{"formula": "PtNi2Al3", "sg": "Fmm2", "case": "+2.4% uniaxial strain along [100]", "xc": "PBEsol", "density of states within about 0.2 eV of the Fermi energy [states/eV per atom]": 0.391, "strain energy Es [meV/atom]": 4.703, "longitudinal stress in uniaxial tension (+) or compression (−) [GPa]": 4.646}
{"formula": "Mg₃FeSi₂O₈", "sg": "Pmc2₁", "xc": "revPBE", "largest local magnetic moment (spin contribution) [μ_B]": 3.636}